Formula & Symmetry & Functional & Result \\
\hline
In$_3$RhSc$_{12}$ & P4/mmm & r²SCAN & Drude plasma energy ħΩ_p 1.75 eV; rms band velocity at the Fermi level 1.86 ×10⁵ m/s; ρ$_{0λ}$ product 33.3 ×10⁻¹⁶ Ω m²; smallest intraband plasma frequency 1.64 eV; maximum plasma energy ħω_p 1.80 eV; resistivity × MFP along the best axis 30.0 ×10⁻¹⁶ Ω m² \\
PdVTi$_2$N & P4/mmm & r²SCAN & d(log moment)/d(log volume) 1.36; B 197 GPa \\
FeSr$_2$Ge$_2$O$_7$ & P2$_1$2$_1$2 & r²SCAN+U & band gap pressure coefficient -6.5 meV/GPa; theoretical ∂E$_g$/∂(ln V) 0.52 eV; theoretical slope of the minimum direct gap vs. ln(V/V$_0$) 0.44 eV; d(log moment)/d(log volume) 0.05; B 79.8 GPa \\
Ga$_2$Rh$_4$CaSi & R-3m & r²SCAN & Drude plasma energy ħΩ_p 4.13 eV; rms band velocity at the Fermi level 5.84 ×10⁵ m/s; ρ$_{0λ}$ product 18.3 ×10⁻¹⁶ Ω m²; smallest intraband plasma frequency 3.23 eV; maximum plasma energy ħω_p 4.52 eV; resistivity × MFP along the best axis 15.3 ×10⁻¹⁶ Ω m² \\